{"formula": "NaAlP₂S₆", "sg": "Fdd2", "case": "Naᵢ⁰, 40-atom cell, chemical potentials of the pure elements", "xc": "LDA", "remark": "doubtful: it includes the strain energy of another functional's geometry", "ΔEf [eV]": -0.58}